Calculated properties

When a neutral Hf vacancy in HfZrN2 (space group Pmmn) (32-atom cell, from the pure elements) is calculated with HSE06 (remark: doubtful: it includes the strain energy of another functional's geometry), the E_f is 4.30 eV.
We ran MACE-MPA-0 (machine-learned potential) on a neutral O interstitial in CdS (space group R3m) (40-atom cell, S-rich) and found that its E_f is -0.07 eV.